{"formula": "tetragonal Ba2YWO6 (barium yttrium tungsten oxide)", "sg": "P4_2/m", "xc": "r²SCAN+U shifted to the HSE06 gap", "n(0)": 2.25, "ion-clamped dielectric constant": 5.05, "n(589 nm)": 1.94, "Δn (long-wavelength limit)": 0.071, "refractive-index anisotropy at 589 nm": 0.242, "optical absorption edge at 1 μm⁻¹ (direct transitions only) [eV]": 1.56}
{"formula": "rhombohedral RbCrC2O6", "sg": "R-3", "xc": "r²SCAN+U shifted to the HSE06 gap", "n(0)": 1.70, "ion-clamped dielectric constant": 2.90, "n(589 nm)": 1.73, "Δn (long-wavelength limit)": 0.211, "refractive-index anisotropy at 589 nm": 0.229, "V_d": 35}
{"formula": "Rb2As2Se3S", "sg": "P1", "xc": "r²SCAN+rVV10 shifted to the HSE06 gap", "n(0)": 2.45, "ion-clamped dielectric constant": 5.99, "n(589 nm)": 2.80, "Δn (long-wavelength limit)": 0.818, "refractive-index anisotropy at 589 nm": 1.327, "optical absorption edge at 1 μm⁻¹ (direct transitions only) [eV]": 2.52}
{"formula": "rhombohedral Li4Dy3ScS8 (lithium dysprosium scandium sulfide)", "sg": "R-3m", "xc": "r²SCAN shifted to the HSE06 gap", "n(0)": 2.36, "ion-clamped dielectric constant": 5.59, "n(589 nm)": 2.50, "Δn (long-wavelength limit)": 0.109, "refractive-index anisotropy at 589 nm": 0.139, "optical absorption edge at 1 μm⁻¹ (direct transitions only) [eV]": 3.61}
{"formula": "rhombohedral HfFr2Te3O12", "sg": "R-3m", "xc": "r²SCAN shifted to the HSE06 gap", "n(0)": 1.89, "ion-clamped dielectric constant": 3.59, "n(589 nm)": 1.93, "Δn (long-wavelength limit)": 0.041, "refractive-index anisotropy at 589 nm": 0.047, "V_d": 32}
{"formula": "(Br5)(AsF6)", "sg": "C2/c", "xc": "r²SCAN+rVV10 shifted to the HSE06 gap", "n(0)": 1.80, "ion-clamped dielectric constant": 3.23, "n(589 nm)": 1.90, "Δn (long-wavelength limit)": 0.553, "refractive-index anisotropy at 589 nm": 0.697, "optical absorption edge at 1 μm⁻¹ (direct transitions only) [eV]": 3.00}
{"formula": "tetragonal Rb2TiCl4 (rubidium titanium chloride)", "sg": "I4/mmm", "xc": "r²SCAN+U+rVV10 shifted to the HSE06 gap", "n(0)": 1.68, "ion-clamped dielectric constant": 2.82, "n(589 nm)": 1.71, "Δn (long-wavelength limit)": 0.008, "refractive-index anisotropy at 589 nm": 0.013, "optical absorption edge at 1 μm⁻¹ (direct transitions only) [eV]": 3.70}
{"formula": "monoclinic C4H2CsN3O4", "sg": "P2_1/c", "xc": "r²SCAN+rVV10 shifted to the HSE06 gap", "n(0)": 1.70, "ion-clamped dielectric constant": 2.90, "n(589 nm)": 1.73, "Δn (long-wavelength limit)": 0.347, "refractive-index anisotropy at 589 nm": 0.374, "V_d": 36}
{"formula": "BaHf4N6", "sg": "Cmcm", "xc": "r²SCAN shifted to the HSE06 gap", "n(0)": 2.84, "ion-clamped dielectric constant": 8.07, "n(589 nm)": 3.08, "Δn (long-wavelength limit)": 0.177, "refractive-index anisotropy at 589 nm": 0.265, "optical absorption edge at 1 μm⁻¹ (direct transitions only) [eV]": 1.43}
{"formula": "monoclinic K6H2ClF3", "sg": "C2/m", "xc": "r²SCAN shifted to the HSE06 gap", "n(0)": 1.49, "ion-clamped dielectric constant": 2.23, "n(589 nm)": 1.51, "Δn (long-wavelength limit)": 0.005, "refractive-index anisotropy at 589 nm": 0.006, "V_d": 35}
{"formula": "monoclinic SmKP2S7", "sg": "P2_1/c", "xc": "r²SCAN shifted to the HSE06 gap", "n(0)": 2.21, "ion-clamped dielectric constant": 4.89, "n(589 nm)": 2.30, "Δn (long-wavelength limit)": 0.104, "refractive-index anisotropy at 589 nm": 0.132, "V_d": 18}
{"formula": "rhombohedral NaPuBr6 (sodium plutonium bromide)", "sg": "R-3", "xc": "r²SCAN+rVV10 shifted to the HSE06 gap", "n(0)": 2.23, "ion-clamped dielectric constant": 4.96, "n(589 nm)": 2.02, "Δn (long-wavelength limit)": 0.029, "refractive-index anisotropy at 589 nm": 0.400, "optical absorption edge at 1 μm⁻¹ (direct transitions only) [eV]": 1.60}
{"formula": "hexagonal LaZn3Sb3 (lanthanum zinc antimonide)", "sg": "P6_3/mmc", "xc": "r²SCAN+rVV10 shifted to the HSE06 gap", "n(0)": 4.07, "ion-clamped dielectric constant": 16.5, "n(589 nm)": 4.85, "Δn (long-wavelength limit)": 0.048, "refractive-index anisotropy at 589 nm": 0.651, "optical absorption edge at 1 μm⁻¹ (direct transitions only) [eV]": 0.71}
{"formula": "Na2Ca3US6", "sg": "C2/m", "xc": "r²SCAN shifted to the HSE06 gap", "n(0)": 2.08, "ion-clamped dielectric constant": 4.34, "n(589 nm)": 2.15, "Δn (long-wavelength limit)": 0.046, "refractive-index anisotropy at 589 nm": 0.056, "V_d": 21}
{"formula": "cubic double perovskite OsScBa2O6", "xc": "r²SCAN shifted to the HSE06 gap", "n(0)": 2.32, "ion-clamped dielectric constant": 5.37, "n(589 nm)": 2.53, "optical absorption edge at 1 μm⁻¹ (direct transitions only) [eV]": 2.68, "theoretical E_onset − E_g [eV]": 0.98, "optical absorption edge at 10 μm⁻¹ (direct transitions only) [eV]": 2.78}
{"formula": "monoclinic MgAl2Br8 (magnesium aluminum bromide)", "sg": "C2/c", "xc": "r²SCAN+rVV10 shifted to the HSE06 gap", "n(0)": 1.80, "ion-clamped dielectric constant": 3.24, "n(589 nm)": 1.83, "Δn (long-wavelength limit)": 0.024, "refractive-index anisotropy at 589 nm": 0.027, "V_d": 36}
{"formula": "trigonal Mo2WTe4Se2", "sg": "P3m1", "xc": "r²SCAN+rVV10 shifted to the HSE06 gap", "n(0)": 3.78, "ion-clamped dielectric constant": 14.3, "n(589 nm)": 4.91, "Δn (long-wavelength limit)": 0.861, "refractive-index anisotropy at 589 nm": 1.540, "optical absorption edge at 1 μm⁻¹ (direct transitions only) [eV]": 1.37}
{"formula": "triclinic C26H10F2N4S2", "sg": "P-1", "xc": "r²SCAN+rVV10 shifted to the HSE06 gap", "n(0)": 2.42, "ion-clamped dielectric constant": 5.83, "Δn (long-wavelength limit)": 1.026, "refractive-index anisotropy at 589 nm": 1.170, "optical absorption edge at 1 μm⁻¹ (direct transitions only) [eV]": 0.94, "theoretical E_onset − E_g [eV]": 0.05}
{"formula": "triclinic SrI2O6", "sg": "P-1", "xc": "r²SCAN shifted to the HSE06 gap", "n(0)": 1.92, "ion-clamped dielectric constant": 3.69, "n(589 nm)": 1.96, "Δn (long-wavelength limit)": 0.101, "refractive-index anisotropy at 589 nm": 0.108, "V_d": 30}
{"formula": "monoclinic Tl2YBiS4 (thallium yttrium bismuth sulfide)", "sg": "P2/m", "xc": "r²SCAN shifted to the HSE06 gap with spin–orbit coupling", "n(0)": 3.20, "ion-clamped dielectric constant": 10.3, "n(589 nm)": 3.80, "Δn (long-wavelength limit)": 0.128, "refractive-index anisotropy at 589 nm": 0.209, "optical absorption edge at 1 μm⁻¹ (direct transitions only) [eV]": 1.26}
{"formula": "monoclinic C2H5K2NO5S2", "sg": "P2_1/c", "xc": "r²SCAN+rVV10 shifted to the HSE06 gap", "n(0)": 1.66, "ion-clamped dielectric constant": 2.75, "n(589 nm)": 1.68, "Δn (long-wavelength limit)": 0.109, "refractive-index anisotropy at 589 nm": 0.120, "V_d": 45}
{"formula": "CsCuFeF6", "sg": "P1", "xc": "r²SCAN+U shifted to the HSE06 gap", "n(0)": 1.52, "ion-clamped dielectric constant": 2.31, "n(589 nm)": 1.53, "Δn (long-wavelength limit)": 0.048, "refractive-index anisotropy at 589 nm": 0.054, "V_d": 44}
{"formula": "orthorhombic CaLaAuTe3 (calcium lanthanum gold telluride)", "sg": "Cmcm", "xc": "r²SCAN+rVV10 shifted to the HSE06 gap", "n(0)": 3.07, "ion-clamped dielectric constant": 9.43, "n(589 nm)": 3.70, "Δn (long-wavelength limit)": 0.091, "refractive-index anisotropy at 589 nm": 0.088, "optical absorption edge at 1 μm⁻¹ (direct transitions only) [eV]": 1.70}
{"formula": "rhombohedral Na2TlInF6 (sodium thallium indium fluoride)", "sg": "R3", "xc": "r²SCAN shifted to the HSE06 gap", "n(0)": 1.55, "ion-clamped dielectric constant": 2.41, "n(589 nm)": 1.57, "Δn (long-wavelength limit)": 0.002, "refractive-index anisotropy at 589 nm": 0.001, "V_d": 38}